DFT results

Q: What does GGA-PBEsol give for tetragonal Fe₅Si₇ (I4mm)?
A: The E_f is -0.4 eV per atom.

Task: estimate the r²SCAN+D3(BJ) result for trigonal Ta₂Pd₃S₈ (P3̄m1).
Answer: E_f -0.8 eV per atom

Task: estimate the LAK result for tetragonal CoTa₄P (P4/mcc) (remark: doubtful: it includes the strain energy of another functional's geometry).
Answer: E_f -0.4 eV per atom

Task: estimate the HSE06 hybrid DFT result for orthorhombic PbPt₁₀Ge (Pmmm).
Answer: E_f -0.2 eV per atom

Q: What does r2SCAN meta-GGA give for rhombohedral Fe₉ScY₂ (R3̄m)?
A: The E_f is 0.0 eV per atom.

Q: What does r2SCAN meta-GGA give for tetragonal Cu₄U₂As₅ (I4/mmm)?
A: The E_f is -0.5 eV per atom.

Task: estimate the MACE-MPA-0 (machine-learned potential) result for orthorhombic InAu₂Sm₂ (Cmmm).
Answer: E_f -0.8 eV per atom

Q: What does PET-OMat-S+D3(BJ) (machine-learned potential) give for orthorhombic CIN (Pmmn)?
A: The E_f is 0.3 eV per atom.
In the lab, CIN (R3m) shows a formation enthalpy of 39.71 kcal/mol, or 0.574 eV/atom (298 K).